Calculated properties

We ran DFT (r2SCAN) on a neutral Ge vacancy (site 3 of 3) in La2Pt3InGe4 (space group P-4m2) (30-atom cell) and found that its mean outward shift of the defect site's first shell of neighbours is -0.159 Å and its largest shift of a host atom is 0.669 Å.